First-principles data

According to WC, HfPd3 in Pm-3m has a density of states within about 0.4 eV of the Fermi energy of 0.481 states/eV per atom.

At the AM05 level, RhPtNi₂Cu₄ in Fmm2, orthorhombic shows a density of states within about 0.4 eV of the Fermi energy of 1.108 states/eV per atom, a degree of spin polarisation around E_F of -21.04 % and a largest atomic spin magnetic moment of 0.457 μB.

At the hybrid DFT (HSE06) level, Sr₂Ni₂InSn₅ in Amm2, orthorhombic shows a density of states within about 0.4 eV of the Fermi energy of 0.300 states/eV per atom.

According to DFT-PBEsol, FeCu₃Si₆N₆ in P3̄1m, trigonal has a density of states within about 0.4 eV of the Fermi energy of 0.545 states/eV per atom.

According to hybrid DFT (HSE06), LiCu₃ in R3̄m, rhombohedral has a density of states within about 0.4 eV of the Fermi energy of 0.235 states/eV per atom and a max. Γ phonon freq. (computed cell) of 404.5 cm-1.

According to HISS, rutile-type IrO₂ has a density of states within about 0.4 eV of the Fermi energy of 0.386 states/eV per atom.

At the DFT (r2SCAN) level, Hf₃TiZr₄N₂ in Fmmm, orthorhombic shows a density of states within about 0.4 eV of the Fermi energy of 0.826 states/eV per atom, a max. Γ phonon freq. (computed cell) of 528.8 cm-1 and a ΔE_mix vs. P4/mmm Hf₂Zr₂N and P4/mmm Ti₂Zr₂N of 6.783 meV atom⁻¹.

According to MN15-L, Ti2TaMoNb2C6 in C2 (-1.5% biaxial strain in the (001) plane) has a density of states within about 0.4 eV of the Fermi energy of 0.300 states/eV per atom.

According to PBEsol+SOC, Sc3Co6Cd2In in C2/m has a density of states within about 0.4 eV of the Fermi energy of 1.075 states/eV per atom, a largest atomic spin magnetic moment of 0.275 μB and a max. abs. orbital moment on a single atom of 0.025 μB.

According to PBEsol+SOC, Ni4Au in C2/m has a density of states within about 0.4 eV of the Fermi energy of 1.464 states/eV per atom, a largest atomic spin magnetic moment of 0.664 μB and a max. abs. orbital moment on a single atom of 0.057 μB.

At the DFT-PBEsol level, SrRu2SiP in I4mm (remark: doubtful: it relaxed to a cell whose proportions differ from the given one's by over 8%) shows a density of states within about 0.4 eV of the Fermi energy of 0.442 states/eV per atom.

According to hybrid DFT (HSE06), Ta₄Pt in C2/m, monoclinic has a density of states within about 0.4 eV of the Fermi energy of 0.629 states/eV per atom, a G_H of 81.18 GPa, an isotropic Young's modulus in the Voigt–Reuss–Hill (VRH) scheme of 217.2 GPa, a max. Γ phonon freq. (computed cell) of 197.6 cm-1, a VRH Poisson's ratio of 0.338 and a longitudinal wave velocity of the polycrystalline aggregate of 4.331 km s⁻¹.

At the r2SCAN+rVV10 level, In₃Ga₃N₄Sb₂ in P3m1, trigonal shows a density of states within about 0.4 eV of the Fermi energy of 0.185 states/eV per atom.

At the HISS level, Mg₄Mn₄Si₃Ge in I4mm, tetragonal (remark: not the ground state) shows a density of states within about 0.4 eV of the Fermi energy of 0.234 states/eV per atom, a degree of spin polarisation around E_F of -16.89 % and a largest atomic spin magnetic moment of 4.348 μB.

At the HSE12s level, BaSrPt₂Ga₂Sn₄ in Amm2, orthorhombic shows a density of states within about 0.4 eV of the Fermi energy of 0.300 states/eV per atom and a ΔE_mix vs. I4mm BaPtGaSn₂ and I4mm SrPtGaSn₂ of 1.228 meV atom⁻¹.

At the DFT (LDA) level, Ir₆Cd₃Al₂Ga in Cmmm, orthorhombic shows a density of states within about 0.4 eV of the Fermi energy of 0.470 states/eV per atom.